Simulation summary

| Formula | Case | Method | Remark | Result |
|---|---|---|---|---|
| dissociation step *SiF2N(CH3)2 → *N(CH3)2 + *SiF2 on the (110) facet of CoSi2 terminated by both Co and Si | - | rev-vdW-DF2 | the saddle has no imaginary mode on a rigid slab | d(N–Si) at the transition state for the bond being cleaved 3.00 Å; q_Bader(ads) at the TS -0.54 e; E_ZPE(TS) − E_ZPE(IS) -0.06 eV |
| reaction SiH3N(CH3)2* → N(CH3)2* + SiH3* on Ni-terminated δ-Ni2Si(100) (axes b < a < c) precovered with 5.7 Cl per nm² | slab area 1.05 × 10⁻¹⁴ cm² per cell | rev-vdW-DF2 | the layer rearranges into a higher form than its reference, and a lower one may exist | d(N–Si) at the transition state for the bond being cleaved 2.12 Å; absolute value of the transition-state imaginary frequency, frozen slab 228 cm^-1; q_Bader(ads) at the TS 0.04 e; E_ZPE(TS) − E_ZPE(IS) 0.07 eV |
| surface step SiH3N(CH3)2* → N(CH3)2* + SiH3* on Si-terminated tetragonal WSi2(112) with a preadsorbed W coverage of 18.5 nm⁻² | slab area 1.24 × 10⁻¹⁴ cm² per cell | rev-vdW-DF2 | the barrier may be too high, as the path starts above the reactants' lowest state; the layer is metastable; further bonds break past the saddle | d(N–Si) at the transition state for the bond being cleaved 2.23 Å; absolute value of the transition-state imaginary frequency, frozen slab 161 cm^-1; q_Bader(ads) at the TS -0.93 e; E_ZPE(TS) − E_ZPE(IS) -0.04 eV |
| elementary step SiN(CH3)2* + H* -> HN(CH3)2* + Si* on the Si-terminated HfSi(210) surface (axes b < c < a) | - | rev-vdW-DF2 | - | d(N–Si) at the transition state for the bond being cleaved 2.06 Å; length of the forming N-H bond in the transition state 1.34 Å; absolute value of the transition-state imaginary frequency, frozen slab 1109 cm^-1; q_Bader(ads) at the TS -0.31 e; E_ZPE(TS) − E_ZPE(IS) -0.03 eV |